Calculated properties

formula; case; functional; result
isolated system of one neutral phosphorus atom and one neutral bismuth atom; sign convention: + for a positive Bi end, state: lowest found; scalar-relativistic r²SCAN; "dipole moment at a separation of 1.3 Å 0.79 D; dipole moment at a separation of 1.4 Å 0.63 D; dipole moment at a separation of 1.5 Å 0.63 D; dipole moment at a separation of 1.6 Å 0.77 D; dipole moment at a separation of 1.8 Å 1.20 D; dipole moment at a separation of 2 Å 1.62 D"
isolated system of one neutral cobalt atom and one neutral indium atom; sign convention: + for a positive In end, state: lowest found; scalar-relativistic r²SCAN; "dipole moment at a separation of 1.3 Å -1.17 D; dipole moment at a separation of 1.4 Å -0.79 D; dipole moment at a separation of 1.5 Å 0.39 D; dipole moment at a separation of 1.6 Å 0.36 D; dipole moment at a separation of 1.8 Å 0.18 D; dipole moment at a separation of 2 Å 0.00 D"
gaseous BH2(NCO); name: (isocyanato)borane; ωB97M-V without VV10//ωB97X-D3(BJ); magnitude of the dipole moment 0.99 D
isolated system of one neutral boron atom and one neutral rhodium atom; sign convention: + for a positive Rh end, state: lowest found; scalar-relativistic r²SCAN; "dipole moment at a separation of 0.4 Å -2.19 D; dipole moment at a separation of 0.45 Å -2.68 D; dipole moment at a separation of 0.5 Å -3.03 D; dipole moment at a separation of 0.6 Å -3.58 D; dipole moment at a separation of 0.7 Å -3.57 D; dipole moment at a separation of 0.8 Å -0.71 D"